Calculated properties

formula; symmetry; system; theory; result
Lu2BiO2; P-3m1; -; r²SCAN+rVV10; formation enthalpy -2.83 eV/atom
Fe3Ge (iron germanide); No. 225; (311) facet; r²SCAN; γ_surf 1.77 J m⁻²
AgCuSb2S4; Pmc21; -; r²SCAN+D4; V/N 21.8 Å³ per atom
Sc2Ti6C7 (scandium titanium carbide); No. 12; -; revTPSS; V/N 11.3 Å³ per atom
As12SeS8; No. 2; -; r²SCAN+rVV10; B0 11 GPa
Th-Au-In compound Th8Au9In7; No. 216; -; r²SCAN; net spin moment 0.00 μ_B/atom
Zr10Te11 (zirconium telluride); No. 160; (0001) facet; r²SCAN; work function Φ 4.82 eV
orthorhombic IrSi; -; (011) facet, sites: 2; the study of adsorption in the RPA (on RPBE's orbitals and structures); RPA energy of atop CO relative to its most stable non-atop site -0.25 eV